First-principles data

At the rev-vdW-DF2 level, PtSeSO₈ [Cm, monoclinic] (biaxially strained by -0.8% in the (010) plane) shows a strain energy Es of 0.377 meV atom⁻¹ and a half-trace of the in-plane stress tensor (compression negative) of -0.472 GPa.
According to r2SCAN, ordered Ba₀.₅Sr₀.₅O₂ [Cmmm, orthorhombic] (biaxially strained by +0.5% in the (100) plane) has a strain energy Es of 0.365 meV atom⁻¹ and a half-trace of the in-plane stress tensor (compression negative) of 0.778 GPa.
At the GFN1-xTB (tight binding) level, 3R-MoSe2 [R3m] (+1.5% uniaxial strain along [1-100]) shows a strain energy Es of 1.609 meV atom⁻¹ and a tension-positive uniaxial stress of 1.679 GPa.
According to PBEsol, IrAsTe [Pmn2₁, orthorhombic] (biaxially strained by +2% in the (100) plane) has a strain energy Es of 12.67 meV atom⁻¹ and a half-trace of the in-plane stress tensor (compression negative) of 4.917 GPa.
At the PBEsol level, ordered Sn₀.₅Ge₀.₅ [Imm2, orthorhombic] (+2.25% shear, axes [010] and [100]) shows a strain energy Es of 1.075 meV atom⁻¹ and a shear stress of 0.535 GPa.
According to EAM (force field), L1₂-ordered AgPt₃ (under uniaxial strain of +1.6% in the [001] direction) has a strain energy Es of 1.504 meV atom⁻¹ and a tension-positive uniaxial stress of 1.976 GPa.
According to r2SCAN, CaKI₂Br [P1, triclinic] (biaxially strained by +1% in the (001) plane) has a strain energy Es of 0.626 meV atom⁻¹ and a half-trace of the in-plane stress tensor (compression negative) of 0.238 GPa.
At the r2SCAN level, ordered Ac₂Se₁.₅S₀.₅Te [Cm, monoclinic] (under uniaxial strain of -0.5% in the [010] direction) shows a strain energy Es of 0.121 meV atom⁻¹ and a tension-positive uniaxial stress of -0.214 GPa.
According to r2SCAN, Ge [P43212] (+3.38% shear strain between [110] and [001]) has a strain energy Es of 4.211 meV atom⁻¹ and a shear stress of 1.906 GPa.
At the PBEsol level, ordered Hf₀.₅Ti₀.₅SnC₂ [P3m1, trigonal] (-3% biaxial (112̄0) strain at constant perpendicular cell length) shows a strain energy Es of 30.46 meV atom⁻¹ and a half-trace of the in-plane stress tensor (compression negative) of -11.33 GPa.
At the r2SCAN level, sodium metaborate [Cmc2₁, orthorhombic] (under uniaxial strain of -3% in the [010] direction) shows a strain energy Es of 1.898 meV atom⁻¹ and a tension-positive uniaxial stress of -1.453 GPa.
At the r2SCAN level, Pb₄Mg₃S₇ [R3̄m, rhombohedral] (under uniaxial strain of +2.25% in the [0001] direction) shows a strain energy Es of 3.190 meV atom⁻¹ and a tension-positive uniaxial stress of 2.011 GPa.
At the optB88-vdW level, ordered Ga₀.₇₅Al₀.₂₅P₀.₅As₀.₅ [P3m1, trigonal] (+2.4% strain along the [11̄00] axis, no transverse cell relaxation) shows a strain energy Es of 5.054 meV atom⁻¹ and a tension-positive uniaxial stress of 3.107 GPa.
According to PBEsol, InSc₂YN₄ [Cmmm, orthorhombic] (biaxially strained by +1% in the (001) plane) has a strain energy Es of 2.893 meV atom⁻¹ and a half-trace of the in-plane stress tensor (compression negative) of 3.904 GPa.
At the r2SCAN level, ZnCaSrAs₂ [Cmc2₁, orthorhombic] (biaxially strained by +1.6% in the (100) plane) shows a strain energy Es of 3.553 meV atom⁻¹ and a half-trace of the in-plane stress tensor (compression negative) of 1.394 GPa.
At the EAM (force field) level, AuPt₅ [P4/mmm, tetragonal] (biaxially strained by +1.2% in the (001) plane) shows a strain energy Es of 1.573 meV atom⁻¹ and a half-trace of the in-plane stress tensor (compression negative) of 1.094 GPa.
At the r2SCAN+D3(BJ) level, ordered BiSbS₁.₅Te₁.₅ [R3̄m, rhombohedral] (+6.75% shear, axes [11̄00] and [0001]) shows a strain energy Es of 9.005 meV atom⁻¹ and a shear stress of 1.497 GPa.
At the PET-MAD-S 1.6 (machine-learned potential) level, 2H-carborundum (+1% strain along the [112̄0] axis, no transverse cell relaxation) shows a strain energy Es of 1.439 meV atom⁻¹ and a tension-positive uniaxial stress of 4.471 GPa.
According to r2SCAN+rVV10, GaPOS₃ [P1, triclinic] (under uniaxial strain of +1.2% in the [001] direction) has a strain energy Es of 0.290 meV atom⁻¹ and a tension-positive uniaxial stress of 0.379 GPa.
At the optB88-vdW level, TiP2O6F2 [P-3m1] (+0.75% biaxial strain in the (0001) plane) (remark: doubtful: it relaxed to a cell whose proportions differ from the given one's by over 8%) shows a strain energy Es of 0.999 meV atom⁻¹ and a half-trace of the in-plane stress tensor (compression negative) of 1.752 GPa.
At the mBEEF level, ordered RbLiTe₀.₅Se₀.₅ [Imma, orthorhombic] (+2% strain along the [001] axis, no transverse cell relaxation) shows a strain energy Es of 0.885 meV atom⁻¹ and a tension-positive uniaxial stress of 0.509 GPa.
At the LDA level, HgCu₂GeS₂Te₂ [C2, monoclinic] (biaxially strained by +2% in the (010) plane) shows a strain energy Es of 3.850 meV atom⁻¹ and a half-trace of the in-plane stress tensor (compression negative) of 1.386 GPa.
According to HSE06, rock salt indium(III) arsenide (-4.5% strain along the [110] axis, no transverse cell relaxation) (remark: doubtful) has a strain energy Es of 18.95 meV atom⁻¹.
According to MACE-MPA-0+D3(BJ) (machine-learned potential), magnesium metastannate [P2₁/m, monoclinic] (biaxially strained by +1.5% in the (001) plane) has a strain energy Es of 2.732 meV atom⁻¹ and a half-trace of the in-plane stress tensor (compression negative) of 2.099 GPa.
According to PBEsol, ordered In₀.₆Ga₀.₄P₀.₆As₀.₄ [Imm2, orthorhombic] (biaxially strained by +1% in the (001) plane) has a strain energy Es of 1.426 meV atom⁻¹ and a half-trace of the in-plane stress tensor (compression negative) of 0.932 GPa.
According to MACE-MPA-0 (machine-learned potential), Sc3GeSe2 [Immm] (+1.5% uniaxial strain along [100]) has a strain energy Es of 1.486 meV atom⁻¹ and a tension-positive uniaxial stress of 1.518 GPa.
At the r2SCAN level, ordered K₂Si₀.₅Ge₀.₅P₂ [I222, orthorhombic] (under uniaxial strain of -2% in the [001] direction) shows a strain energy Es of 1.591 meV atom⁻¹ and a tension-positive uniaxial stress of -0.938 GPa.
At the SevenNet-l3i5 (machine-learned potential) level, Ba2CuO2F [R-3m] (-1% biaxial strain in the (0001) plane) shows a strain energy Es of 0.882 meV atom⁻¹ and a half-trace of the in-plane stress tensor (compression negative) of -0.635 GPa.
At the PBEsol level, dilithium peroxide [P6̄m2, hexagonal] (+1.5% shear, axes [0001] and [112̄0]) shows a strain energy Es of 0.064 meV atom⁻¹ and a shear stress of 0.162 GPa.
At the PET-OMAD-S (machine-learned potential) level, PtAu4 [I4/m] (-1.5% biaxial strain in the (100) plane) shows a strain energy Es of 2.544 meV atom⁻¹ and a half-trace of the in-plane stress tensor (compression negative) of -1.785 GPa.
At the r2SCAN+rVV10 level, SO3 [P21/c] (+3% biaxial strain in the (010) plane, other dimensions held) shows a strain energy Es of 1.968 meV atom⁻¹ and a half-trace of the in-plane stress tensor (compression negative) of 0.706 GPa.
According to CHGNet 0.3.0 (machine-learned potential), MnRh [Pm-3m] (+2.4% biaxial strain in the (110) plane) has a strain energy Es of 5.291 meV atom⁻¹ and a half-trace of the in-plane stress tensor (compression negative) of 2.296 GPa.